Computed values

1. O vacancy decorated with 2 H atoms close to the a-Al₂O₃/bixbyite-In₂O₃(001) interface, distance from interface 1 into the amorphous Al₂O₃: 1.2 Å: HISS (remark: one site in one model; a lower structure may be missing; not checked against measurements) binding energy of 2 H relative to free atoms (positive = bound), in charge state +2 before and after 4.37 eV, binding energy (positive if bound) relative to 2 free H atoms (Fermi level at the CBM of bixbyite In2O3) 4.37 eV
2. a Ga vacancy with added 2 H near the interface of amorphous HfO2 on amorphous InGa3Zn2O8, 3.0 Å into the amorphous InGa3Zn2O8 from interface 1: HISS (remark: one site in one model; includes a wider rearrangement of the stack; the passivant doesn't stay bonded at the defect; an unsure charge correction; not checked against measurements) total detachment energy of 2 H to free atoms, Fermi level at midgap of amorphous InGa₃Zn₂O₈ 9.25 eV
3. V_O with 2 added H near the a-HfO₂/a-InGaZn₄O₇ interface, distance from interface 1 into the amorphous HfO₂: 0.2 Å: HISS (remark: one site in one model; the defect moves or rebonds away from this site; a lower structure may be missing; a nearby site is lower; a lower state of another sort isn't counted; includes a wider rearrangement of the stack; not checked against measurements) binding energy of 2 H relative to free atoms (positive = bound), in charge state +2 before and after 3.99 eV
4. an O vacancy with added 2 H near the interface of amorphous HfO2 on amorphous In3GaZn2O8, 0.5 Å into the amorphous In3GaZn2O8 from interface 1: HISS (remark: one site in one model; a lower structure may be missing; the passivant doesn't stay bonded at the defect; a nearby site is lower; a lower state of another sort isn't counted; includes a wider rearrangement of the stack; not checked against measurements) total binding energy with respect to 2 isolated H atoms (positive = stable), Fermi level at the a-In₃GaZn₂O₈ valence band edge 9.84 eV, total detachment energy of 2 H to free atoms, Fermi level at midgap of amorphous In₃GaZn₂O₈ 6.65 eV
5. V_O with 2 added H near the a-Al₂O₃/a-InGaZnO₄ interface, distance from interface 2 into the amorphous Al₂O₃: 5.1 Å: r2SCAN (remark: one site in one model; includes a wider rearrangement of the stack; a lower structure may be missing; not checked against measurements) binding energy of 2 H relative to free atoms (positive = bound), in charge state +2 before and after 4.94 eV
6. an O vacancy with added 2 H near the interface of amorphous SiO2 on amorphous InGaZnO4 (model 2), 3.2 Å into the amorphous InGaZnO4 from interface 1: HSE06 (remark: one site in one model; the passivant doesn't stay bonded at the defect; the defect moves or rebonds away from this site; an unsure charge correction; its depth differs with its charge; not checked against measurements) energy released on binding 2 free H atoms, for E_F = E_CBM of amorphous InGaZnO₄ 5.65 eV
7. V_O with 2 added H near the a-Al₂O₃/a-InGa₃Zn₂O₈ interface, distance from interface 1 into the amorphous InGa₃Zn₂O₈: 4.9 Å: r2SCAN (remark: one site in one model; a lower structure may be missing; the passivant doesn't stay bonded at the defect; not checked against measurements) binding energy of 2 H relative to free atoms (positive = bound), in charge state +2 before and after 5.44 eV
8. Si vacancy with added 2 H near the interface of SiO2 on 4H-SiC(11-20), distance 2.3 Å from interface 1 into 4H-SiC: HSE06 (remark: one site in one model; the defect moves or rebonds away from this site; a broken-symmetry spin state; not checked against measurements) binding energy of 2 H relative to free atoms (positive = bound), in charge state 0 before and after 6.98 eV, binding energy (positive if bound) relative to 2 free H atoms (Fermi level at the VBM of 4H-SiC) 4.01 eV